Simulation summary

RbTlBr3 in P21/c by r2SCAN+rVV10 => density 4.68 g/cm³, formation energy with respect to competing phases 117 meV atom⁻¹, cohesion energy 2.67 eV atom⁻¹
Li2BeSiO4 in C2221 by PBE => density 2.57 g/cm³, formation energy with respect to competing phases 5 meV atom⁻¹, cohesion energy 5.61 eV atom⁻¹; vs experimental value: Li2BeSiO4 (liberite, Pc): density = 2.69 g/cm³
AgAl2BaSn in #129 by r2SCAN+rVV10 => density 5.55 g/cm³, formation energy with respect to competing phases 35 meV atom⁻¹, cohesion energy 3.62 eV atom⁻¹, D(EF) 0.37 per eV per atom
Mg3Co2Fe2O8 in C2/m by r2SCAN+U => density 4.87 g/cm³, formation energy with respect to competing phases 83 meV atom⁻¹
Cs2CuPdCl5 in P4/mmm by r2SCAN+rVV10 => density 4.28 g/cm³, formation energy with respect to competing phases 25 meV atom⁻¹, cohesion energy 3.32 eV atom⁻¹
AuIn2 in #139 by r2SCAN => density 9.41 g/cm³, cohesion energy 2.93 eV atom⁻¹, D(EF) 0.314 per eV per atom; vs experimental value: AuIn2 (Fm-3m): density = 10.3 g/cm³
ilmenite-type silver bismuthate by r2SCAN+rVV10 => density 8.41 g/cm³, formation energy with respect to competing phases 72 meV atom⁻¹, cohesion energy 3.56 eV atom⁻¹, D(EF) 0.17 per eV per atom; vs experimental value: density = 8.18 g/cm³ (ilmenite-type, 296 K, from unit cell, neutron powder diffraction)
RhBe3 in P63/mmc by r2SCAN => density 5.78 g/cm³, cohesion energy 4.67 eV atom⁻¹, D(EF) 0.27 per eV per atom
AuFe2Mn in #99 by r2SCAN => density 10.71 g/cm³, formation energy with respect to competing phases 159 meV atom⁻¹, cohesion energy 4.01 eV atom⁻¹, D(EF) 0.49 per eV per atom
CuNiO2 in #194 by r2SCAN => density 6.21 g/cm³, formation energy with respect to competing phases 25 meV atom⁻¹, cohesion energy 4.50 eV atom⁻¹, D(EF) 0.43 per eV per atom
Hf3Ni3Sb4 in #8 by r2SCAN+rVV10 => density 9.50 g/cm³, formation energy with respect to competing phases 56 meV atom⁻¹, cohesion energy 5.19 eV atom⁻¹
BaMoO3 in P4/mbm by r2SCAN+U => density 6.85 g/cm³, formation energy with respect to competing phases 7 meV atom⁻¹; vs experimental value: BaMoO3 (perovskite type, Pm-3m): density = 7.079 g/cm³ (X-ray cell volume)
H4LuY2 in #71 by r2SCAN => density 5.77 g/cm³, formation energy with respect to competing phases 55 meV atom⁻¹, cohesion energy 3.76 eV atom⁻¹, D(EF) 0.28 per eV per atom
Ti2O (dititanium monoxide) in #150 by r2SCAN => density 5.10 g/cm³, cohesion energy 6.02 eV atom⁻¹, D(EF) 0.44 per eV per atom; vs experimental value: Ti2O (hexagonal, P-3m1): density = 5 g/cm³ (X-ray density)
Bi2ClRhS4 in #12 by r2SCAN+rVV10 => density 6.42 g/cm³, formation energy with respect to competing phases 36 meV atom⁻¹, cohesion energy 3.69 eV atom⁻¹
MgV5O6 in R-3m by r2SCAN+U => density 5.24 g/cm³, formation energy with respect to competing phases 28 meV atom⁻¹